First-principles data

formula  symmetry  case  theory  remark  CBM effective mass [m₀]  expt.
zinc blende cadmium telluride  F-43m  uniaxially strained by +2.4% along [110]  DFT (PBE)  -  0.05  unstrained CdTe (F-43m): electron mass = 0.1 m_e (298 K)
KCu2BN2  I4/mmm  -  r2SCAN meta-GGA  -  0.48  -
Zr3Si5C8  P-4  -  r2SCAN meta-GGA  -  0.50  -
wurtzite boron phosphide  P6_3mc  (0001) biaxial strain, ε = -0.5%  DFT (PBE)  -  0.35  unstrained BP (zincblende, F-43m): electron mass = 0.67 m_e (300 K)
Au4NBr  P-43m  -  revPBE  -  0.37  -
Zr4HfO10  R-3m  pressure: 5 GPa  r2SCAN+D3(BJ)-ATM  -  0.91  -
ScSb3Se3Te3  R3m  -  rev-vdW-DF2  doubtful  0.16  -
zinc oxide  P6_3mc  -  DFT (PBE)  -  0.13  ZnO (phase not stated): electron mass = 0.275 m_e (6 K, cyclotron resonance)
LuAP  R32  -  revPBE  -  0.43  -
Sc2CS  R3m  -  DFT-LDA  -  1.63  -
PbGeSSe  Pm  -  rev-vdW-DF2  doubtful: the gap is so narrow that the bands may be inverted  0.19  -
ScLuSi2O7  C2  (100) biaxial strain, ε = +3.6%  DFT (PBEsol)  -  2.39  -
Cs2CuInBr6  I4/mmm  -  DFT (PBE)  -  1.03  -
Al2Ga3BN6  Cm  pressure: 4 GPa  DFT (PBEsol)  -  0.29  -
double perovskite BiNaCs2I6  -  +1.5% (111) biaxial strain, out-of-plane dimension fixed  r2SCAN meta-GGA  doubtful  0.36  -
HfTi3O8  Immm  +1.5% biaxial strain in the (001) plane  AM05  doubtful  1.00  -
AlGa2Sc2N5  R3m  -  DFT-LDA  -  0.35  -
ZnMgCa2N2I2  Cmm2  -  DFT (PBEsol)  -  0.29  -
Pb2SSe  Fd-3m  -  MS2  -  0.13  -
Cs2Pb2ClBr5  Fmm2  -0.8% biaxial strain in the (010) plane  DFT-LDA  -  0.22  -
InAl2Sb3  P1  -  r2SCAN+D3(BJ)-ATM  doubtful  0.19  -
AlGaB2N4  Amm2  -  DFT-LDA  -  0.48  -
ZrHfI4Cl4  P2  using the HfZrBr4Cl4 cell parameters  PBE+D3(BJ)  doubtful  1.40  -
CuAgBr2  P3m1  +1.5% (0001) biaxial strain, out-of-plane dimension fixed  optB88-vdW  -  0.18  -